1. monoclinic K₂NdP₅O₁₅ (No. 9): r²SCAN max. longitudinal piezo coefficient e 0.23 C/m², max. longitudinal piezo coefficient d 5.0 pC/N, max. shear d coefficient 7.5 pC/N, magnitude of d_h 1.0 pC/N, maximum longitudinal g coefficient 82.8 mV m/N, max. coupling kt² 1.0 %